Simulation summary

At the PBE level, CoSi (cobalt monosilicide) in P6₃/mmc shows a ΔHf of -0.4 eV per atom. In the lab, CoSi (P213) shows a formation enthalpy of -100 kJ/mol, or -0.52 eV/atom (298 K).
According to MACE-MPA-0 (machine-learned potential), KLaNbRuO₆ in F-43m has a ΔHf of -2.4 eV per atom.
According to r2SCAN+rVV10, Ga2CCl2 in P-3m1 has a ΔHf of -0.4 eV per atom.
At the WC level, ZrSnSe₄ in Cmmm (remark: doubtful: it includes the strain energy of another functional's geometry) shows a ΔHf of -0.7 eV per atom.
According to LDA+SOC, NbSi4CGe4 in R3m (remark: doubtful: it includes the strain energy of another functional's geometry) has a ΔHf of 0.4 eV per atom.
According to LDA, ordered Si₀.₅Sn₀.₅ in P6₃mc has a ΔHf of 0.2 eV per atom.
At the r2SCAN level, Sn₄PbGeSe₆ in C2/m shows a ΔHf of -0.4 eV per atom.
According to SevenNet-0 (machine-learned potential), AlYO₃ in P3m1 has a ΔHf of -3.0 eV per atom. Measurements on AlYO3 (perovskite, Pnma) find a formation enthalpy of -1813.4 kJ/mol (298 K).